When Al3P2As in P63mc is calculated with HSE06, the electron effective mass m* is 0.33 m0.
When Sr3SnO4 in Amm2 is calculated with r2SCAN, the m_h* (harmonic average over directions) is 0.723 m0.